We ran r2SCAN+rVV10 on InSe₂Tl (space group No. 227) and found that its magnetic moment is 0.00 μ_B/atom.

When Rb7NbAs4 (space group Pmn21) is calculated with r2SCAN+rVV10, the magnetic moment is 0.00 μ_B/atom.

When BaSb₃ (space group No. 221) is calculated with r2SCAN+rVV10, the magnetic moment is 0.00 μ_B/atom.

When AsKP₂Zn₄ (space group No. 160) is calculated with DFT-r2SCAN, the magnetic moment is 0.00 μ_B/atom.

We ran DFT-PBEsol on BiF₃ (space group No. 194) and found that its magnetic moment is 0.00 μ_B/atom.

We ran DFT-r2SCAN on Ba8Pt3 (space group R-3) and found that its magnetic moment is 0.00 μ_B/atom.

We ran DFT-PBEsol on LiSc2O3 (space group P-3m1) and found that its magnetic moment is 0.00 μ_B/atom.

When trigonal Bi₂Mg₃ is calculated with DFT-r2SCAN, the magnetic moment is 0.00 μ_B/atom.

We ran DFT-r2SCAN on TiAl3-type Ni₃Ta and found that its magnetic moment is 0.00 μ_B/atom.

We ran r2SCAN+rVV10 on BiO₄Rb₃ (space group No. 31) and found that its magnetic moment is 0.00 μ_B/atom.

We ran DFT-r2SCAN on NaSrCoH6 (space group F-43m) and found that its magnetic moment is 0.00 μ_B/atom.

We ran DFT-r2SCAN on BaLiSn₂ (space group No. 63) and found that its magnetic moment is 0.00 μ_B/atom.

We ran DFT-HSE06 on BiKO₂ (space group No. 15) and found that its magnetic moment is 0.00 μ_B/atom.

When Ba₂H₂NNa (space group No. 166) is calculated with r2SCAN+rVV10, the magnetic moment is 0.00 μ_B/atom.

When GeMgN₂ (space group No. 26) is calculated with r2SCAN+rVV10, the magnetic moment is 0.00 μ_B/atom.

We ran DFT-r2SCAN on TaZn3 (space group Pm-3m) and found that its magnetic moment is 0.00 μ_B/atom.

We ran DFT (LDA) on C₄RuSc₃ (space group No. 71) and found that its magnetic moment is 0.00 μ_B/atom.

We ran DFT-r2SCAN on Al₂InLu (space group No. 123) and found that its magnetic moment is 0.00 μ_B/atom.

When BaGe₃ (space group No. 194) is calculated with DFT-r2SCAN, the magnetic moment is 0.00 μ_B/atom.

When BiH₂NSe (space group No. 71) is calculated with optB86b-vdW, the magnetic moment is 0.00 μ_B/atom.

When GeLiSbTe₃ (space group No. 160) is calculated with r2SCAN+rVV10, the magnetic moment is 0.00 μ_B/atom.

We ran DFT-PBEsol on Hg₃Sn (space group No. 221) and found that its magnetic moment is 0.00 μ_B/atom.

We ran DFT-r2SCAN on Ac₃CaP₂Te₂ (space group No. 166) and found that its magnetic moment is 0.00 μ_B/atom.

When B₂N₂Zr₃ (space group No. 166) is calculated with DFT-r2SCAN, the magnetic moment is 0.00 μ_B/atom.